Computed values

C2BiO3 [C2/m, No. 12] by r2SCAN+D3(BJ) → formation energy per atom -0.92 eV per atom
Si2CGe [P3m1], +2.4% biaxial strain in the (0001) plane, other dimensions held by r2SCAN → mean nearest-neighbor separation 2.063 Å, shortest C–neighbor distance in the first coordination shell 1.926 Å, longest C bond length in the first coordination shell 2.114 Å
Sc2OSeF2 [R-3m, No. 166] by PBEsol → elastic Debye temperature θD 480.0 K
Lu2Pd2Si [Immm, No. 71] by r2SCAN+SOC → formation energy per atom -0.90 eV per atom